Crystal, Space group, Theory, Total DOS at the Fermi energy calculated with SOC [per eV per atom], SOC-corrected cohesive energy [eV atom⁻¹]
rhombohedral Ca2Pt6AlB, R-3m, r2SCAN meta-GGA, 0.40, 5.31